DFT results

crystal & symmetry & case & functional & remark & result \\
\hline
wz-GaN with a cation-site Sc concentration of 16.7% & - & (0001) film, +1% epitaxial strain, one Ga40Sc8N48 SQS supercell, single-domain state & r2SCAN+rVV10 & - & frozen-ion piezoelectric stress coefficient e33 -0.84 C/m2; e33^int 2.28 C/m2; elastic constant C33 without internal-strain relaxation 394 GPa \\
orthorhombic titanium disilicide (TiSi2) & #70 & P at a vacancy trap on the Ti sublattice, 7 Si and 4 Ti around P, a single Si shifted from its regular site to one normally occupied by Ti, counting the energy to form the vacancy, P uptake from PH3 giving off H2, removed Ti placed in a pure Ti reservoir & r2SCAN+rVV10 on rescaled r2SCAN geometries & not checked against measurements & E_sol (no ZPE) 4.10 eV; solution energy including r2SCAN zero-point energy 3.90 eV \\
CaTiO3 with the perovskite structure & - & (111) film at +2% biaxial strain, space group Pc & LDA & not checked against measurements & strain energy referenced to the fully relaxed, stress-free cell 39.0 meV per formula unit; mean in-plane stress (positive for tension) 5.8 GPa \\
cubic trimolybdenum silicide (Mo3Si) & #223 & - & RPBE on rescaled r2SCAN geometries & not checked against measurements & bulk ballistic conductance per unit area along [10-1] at room temperature 0.764 ×10¹⁵ S/m² \\